| Compound | System | Method | Remark | Result |
|---|---|---|---|---|
| an O vacancy with added N near the interface of amorphous Al2O3 on amorphous InGaZn4O7 | 0.2 Å into the amorphous Al2O3 from interface 1 | HISS | one site in one model; includes a wider rearrangement of the stack; the same calculation in HSE06 missed its lab check | transition level above valence band of amorphous InGaZn4O7 (+3/+2) 1.15 eV; transition level above valence band of amorphous InGaZn4O7 (+2/+1) 1.86 eV |
| O vacancy with added NH near the interface of amorphous HfO2 on amorphous InGaZn4O7 | 0.6 Å into the amorphous InGaZn4O7 from interface 1 | HISS | one site in one model; a metastable level in HSE06; the same calculation in HSE06 missed its lab check | transition level above valence band of amorphous InGaZn4O7 (+1/0) 1.66 eV |